| crystal | symmetry | system | theory | remark | incompressibility [GPa] |
|---|---|---|---|---|---|
| RbIn2 | Imma | - | DFT (PBEsol) | - | 23 |
| Ca4SiGeO8 | F222, #22 | - | MACE-MPA-0 (machine-learned potential) | - | 94 |
| BaNiCuSi | P-6m2, #187 | - | PET-OMat-S (machine-learned potential) | - | 65 |
| Sr4AuGa | P4/mmm, #123 | - | DFT (PBEsol) | - | 22 |
| Co2Ga3 | P-3m1, #164 | - | SevenNet-l3i5 (machine-learned potential) | - | 141 |
| ZrPdPt7 | Fmm2, #42 | - | EAM (force field) | - | 207 |
| MgLaMn2Al | I-4m2, #119 | - | PET-OMat-S (machine-learned potential) | doubtful: it relaxed to a cell whose proportions differ from the given one's by over 8% | 54 |
| SrCa2F6 | P-31m, #162 | - | DFT (PBEsol) | - | 55 |
| Mo2NiAl3 | R-3m, #166 | - | HSE06 hybrid DFT | - | 192 |
| ZnCdC2N4 | R-3m, #166 | superlattice with a 1 + 1 repeat | PET-OMat-S (machine-learned potential) | - | 95 |
| AuInS2 | P42/m, #84 | - | DFT (PBEsol) | - | 9 |
| CaMgTe2 | R-3m, #166 | - | DFT-LDA | - | 49 |
| YLu2F3Br6 | C2/m, #12 | - | SevenNet-l3i5+D3(BJ) (machine-learned potential) | - | 16 |
| TaNiAl2 | P4/mmm, #123 | - | PET-OMat-S (machine-learned potential) | - | 160 |
| SnGeSb2Se5 | R3m | - | r²SCAN+rVV10 | - | 34 |
| In2GeO | R-3m, #166 | - | MACE-MPA-0 (machine-learned potential) | - | 55 |